DFT results

r²SCAN gives the point defect Ca_Si in zircon (O4SiZr) (remark: this charge state isn't settled) a Bader charge of the Ca atom (defect charge +4) of 1.55 e, a Bader charge of the Ca atom (defect charge +3) of 1.56 e, a Bader charge of the Ca atom (defect charge +2) of 1.51 e, a Bader charge of the Ca atom (defect charge +1) of 1.53 e and a Bader charge of the Ca atom (defect charge -2) of 1.53 e.

r²SCAN gives the point defect Ca_Y in beta-F3Y a Bader charge of the Ca atom (defect charge -1) of 1.71 e.